First-principles data

amorphous SiO2 with 4.1 OH per nm², reaction C6H15OSi* + H* → C6H16OSi at a full inhibitor layer of (tert-butyl)(dimethylamino)dimethylsilane (bound by SiMe2(tBu)(NMe2) + H* → SiC6H15* + C2H7N; 2.1 per nm²), 1.45 nm² cell
functional: transition-state theory on rev-vdW-DF2//r²SCAN+rVV10
remark: r2SCAN+rVV10 missed its lab check on layers' densities and losses; one patch of a glass that a learned potential made; the adsorbed product is no minimum; the loss may only thin the layer; the products lie above the transition state; the slab has a lower form
log10 of net reaction events per site per second at 150 °C, disregarding competing reactions: -5.1
log10 of net reaction events per site per second at 250 °C, disregarding competing reactions: -0.4
log10 of net reaction events per site per second at 350 °C, disregarding competing reactions: 2.7
log10 of net reaction events per site per second at 450 °C, disregarding competing reactions: 4.5